r2SCAN predicts that Na$_2$Mn$_2$VSe$_6$ [#12] has a cell volume per atom of 22.5 A^3/atom.
r2SCAN predicts that Na$_2$Sr$_2$TeO$_6$ [#12] has a mean net atomic charge of Na from Bader analysis of 0.88 e, a mean net atomic charge of Sr from Bader analysis of 1.61 e, a mean net atomic charge of Te from Bader analysis of 3.32 e and a mean net atomic charge of O from Bader analysis of -1.38 e.
r²SCAN+rVV10 shifted to the HSE06 gap gives C$_{10}$H$_9$NO$_3$S [#2] a refractive index in the long-wavelength limit of 1.75, an electronic contribution to the dielectric constant of 3.07, a refractive index at 589 nm of 1.79, a birefringence in the long-wavelength limit of 0.313, a birefringence value (Δn) at λ = 589 nm of 0.352 and an Abbe coefficient of 24.
r2SCAN predicts that YPd$_8$P$_2$ [#12] has a heat of formation of -0.67 eV/atom.
r2SCAN gives Rb3AlH6 [Fm-3m] a mean net atomic charge of Rb from Bader analysis of 0.80 e, a mean net atomic charge of Al from Bader analysis of 2.35 e and a mean net atomic charge of H from Bader analysis of -0.79 e.
r2SCAN predicts that SrAl2P2 [P63/mmc] has a nearest-neighbour Al–P distance of 2.45 Å and a nearest-neighbour Sr–P distance of 3.06 Å.
r2SCAN predicts that C15b Laves phase CaMgNi$_4$ has an EFG V$_{zz}$ (Ca) of 0.00 ×10²¹ V/m², an EFG V$_{zz}$ (Mg) of 0.00 ×10²¹ V/m², an EFG V$_{zz}$ (Ni) of -1.49 ×10²¹ V/m², an electric field gradient asymmetry η at the nickel nucleus of 0.00, an absolute value of the nuclear quadrupole coupling constant of nickel of 5.83 MHz and a highest ν$_{NQR}$(Ni) of 2.92 MHz.
r2SCAN gives BaMg$_2$Ir$_2$ [#139] a bulk modulus B of 75 GPa.